DFT results

LaYTa2O8 (space group P2), W substituting for Ta (site 1 of 2), 1 in 4 by PBEsol -> total spin moment m$_{s}$ of the cell 1 Bohr magnetons, largest on-site spin moment 0.673 Bohr magnetons
ZrO2 (space group P42/nmc), (100) surface, 3.6 Å film by revTPSS (remark: doubtful: it includes the strain energy of another functional's geometry) -> E$_{surf}$ 0.91 J m-2; vs experiment: ZrO2 (tetragonal, P42/nmc): mean surface energy 0.9 J/m² (powder, nanostructure, surface enthalpy, nanocrystalline, area from XRD crystallite size, oxide melt solution calorimetry)
MnFeP$_{2}$S$_{6}$ (space group No. 5), sheet, layer number N = 1 by rev-vdW-DF2 -> mean nearest-neighbour distance 2.143 angstrom, vertical height h between the lowest and highest atoms 3.156 angstrom, unit-cell edge length a 5.912 angstrom
CoNi$_{4}$ (space group No. 12) by EAM (force field) (remark: without LO-TO splitting) -> highest-frequency Γ mode without LO–TO splitting 303 1/cm